Simulation summary

compound & case & theory & remark & result \\
\hline
β-Si3N4(0001) with 6.0 NH2 and 6.0 NH per nm² & reaction N-AlEt2* + NH3 + NH3 → N-AlEt(NH2)* + C2H6 + NH3 (co-reactant's ligand exchange; following N-H* + AlEt3 → N-AlEt2* + C2H6; the grafted Al is bonded to one N and two NH2 of the surface), 1.50 nm² cell & RPBE//r2SCAN+rVV10 & not checked against measurements; includes a rearrangement of the surface; other bonds change too & co-adsorption energy of both molecules before reaction (negative if bound) -1.00 eV \\
OH/H-terminated Si$_{0.5}$Ge$_{0.5}$(100) (OH on Si and H on Ge in each dimer, alternating sides of the row) & etch step (*GeH)(*Si)2Si(OH) + HF(g) + H2O(g) → (*GeH)(*Si)SiF(OH) + *SiH + H2O(g) (HF breaking the Si-Si back bond, with H2O as the proton's relay), reactant geometry at Si: r(Si–O) = 1.66, r(Si–Si) = 2.35 and 2.36, r(Si–Ge) = 2.47 Å, scissile bond 2.35 Å, A$_{cell}$ = 1.22 nm² & RPBE//r2SCAN+rVV10 & not checked against measurements; one random arrangement of the alloy & co-adsorption energy of both molecules before reaction (negative if bound) -0.62 eV; reaction energy (from the separated reactants to the separated products, at the best site found) -0.48 eV \\
Ge(100)-(2×1):H,SH in which every dimer carries one SH and one H and every SH sits on the same side of the row & etch step (*Ge)2(*GeH)Ge(SH) + HF(g) + H2O(g) → (*Ge)(*GeH)GeF(SH) + *GeH + H2O(g) (HF breaking the Ge-Ge back bond, with H2O as the proton's relay), one Ge atom whose starting neighbours are S at 2.26, Ge at 2.45, Ge at 2.46 and Ge at 2.50 Å, A = 1.28 nm² & ωB97M-V//r2SCAN+rVV10 & not checked against measurements & co-adsorption energy of both molecules before reaction (negative if bound) -1.02 eV; reaction energy (from the separated reactants to the separated products) 0.45 eV; reaction energy (from the separated reactants to the separated products, at the best site found) 0.20 eV; reaction energy (from the separated reactants to the adsorbed products, before desorption) -0.06 eV \\
α-cristobalite SiO$_2$(101) surface with 4.9 single silanols/nm² & etch step (*O)2(*S)SiF + HF(g) + NH3(g) → (*O)2SiF2 + *SH + NH3(g) (HF breaking the Si-S back bond, with NH3 as the proton's relay; S in place of one of the site's O neighbours), 1.63 nm² supercell & HSE06-D3(BJ)//r2SCAN+rVV10 with a ωB97M-V cluster correction & not checked against measurements; a proton is already shared or passed in the adsorbed state & co-adsorption energy of both molecules before reaction (negative if bound) -1.56 eV \\
hydroxylated β-Ga$_2$O$_3$(010) with 5.8 terminal and 5.8 bridging OH per nm² & etch step *Ga + *OH + HF(g) + HF(g) → *Ga-F + HF(g) + H2O(g) (HF turning OH into H2O, with a second HF as the proton's relay), 1.37 nm² supercell & rev-vdW-DF2//r2SCAN+rVV10 & not checked against measurements & co-adsorption energy of both molecules before reaction (negative if bound) -1.44 eV; reaction energy (from the separated reactants to the separated products) 0.11 eV; reaction energy (from the separated reactants to the separated products, at the best site found) -0.38 eV; reaction energy (from the separated reactants to the adsorbed products, before desorption) -1.79 eV \\
(0001) face of 4H-SiC with one hydrogen atom bonded to every surface silicon atom & etch step (*C)2Si(OH)2 + H2O(g) + H2O(g) → (*C)Si(OH)3 + *CH + H2O(g) (H2O breaking the Si-C back bond, with a second H2O as the proton's relay; once the site has reacted with 1 H2O), 0.98 nm² supercell & r2SCAN+rVV10 & not checked against measurements; on the hexagonally stacked one of this polytype's two terraces & co-adsorption energy of both molecules before reaction (negative if bound) -1.02 eV; reaction energy (from the separated reactants to the separated products) -0.58 eV; reaction energy (from the separated reactants to the adsorbed products, before desorption) -1.09 eV; desorption energy of the gaseous product 0.51 eV \\
GaAs(100)-(2×2), ending in As dimers with one H each & etch step *Ga + *AsH + HCl(g) + H2O(g) → *Ga-Cl + *AsH-H + H2O(g) (HCl splitting its H-Cl bond over Ga and AsH, with H2O as the proton's relay), 1.28 nm² cell & RPBE//r2SCAN+rVV10 & not checked against measurements & co-adsorption energy of both molecules before reaction (negative if bound) -0.06 eV; reaction energy (from the separated reactants to the separated products) -0.37 eV; reaction energy (from the separated reactants to the adsorbed products, before desorption) -0.36 eV; desorption energy of the gaseous product -0.02 eV \\